Crystal, Space group, Case, Theory, Result
tetragonal Ti₅Mo₄Ir, "P4/mmm, No. 123", -, GGA-PBEsol, DOS near E_F (about ±0.2 eV) 1.237 states/eV per atom
GdAu2Ge2, I4/mmm, -, r²SCAN, DOS near E_F (about ±0.2 eV) 0.256 states/eV per atom; spin polarization ratio near the Fermi energy -8.45 %; largest on-site spin moment 6.795 Bohr magnetons
rhombohedral Sc₂SiSe, "R3̄m, No. 166", +3% uniaxial strain along [11-20], GGA-PBEsol, DOS near E_F (about ±0.2 eV) 0.267 states/eV per atom; mean carrier speed at the Fermi energy 4.787 10⁵ m/s; total energy per atom referenced to zero strain 4.487 meV atom⁻¹; applied uniaxial stress (σ > 0 for tension) 2.559 GPa
hexagonal HfCo₃B₂, "P6/mmm, No. 191", -, OFR2, DOS near E_F (about ±0.2 eV) 0.436 states/eV per atom
tetragonal Ta₅Co₄Mo, "P4/mmm, No. 123", -, HSE, DOS near E_F (about ±0.2 eV) 0.735 states/eV per atom
tetragonal Ag₆HgGa, "P4/mmm, No. 123", -, r2SCAN+SOC, DOS near E_F (about ±0.2 eV) 0.307 states/eV per atom
L12 TiPd₃, -, -, HSE, DOS near E_F (about ±0.2 eV) 0.239 states/eV per atom; mean carrier speed at the Fermi energy 4.613 10⁵ m/s
ZrIr2Au, P4/mmm, +1% uniaxial strain along [001], revTPSS, DOS near E_F (about ±0.2 eV) 0.768 states/eV per atom; mean carrier speed at the Fermi energy 3.311 10⁵ m/s